Computed values

With PBEsol, we obtain for cubic Ni4N a lowest zone-centre optic mode frequency (negative when imaginary) of 129.6 cm^-1.

With AM05, we obtain for MgTi2Pt2 (space group Immm) (on the lattice of MgSc2Pt2) a density of states within about 0.2 eV of the Fermi energy of 1.121 states/eV per atom, a spin polarization ratio near the Fermi energy of 24.28 % and a largest local magnetic moment (spin contribution) of 0.236 Bohr magnetons.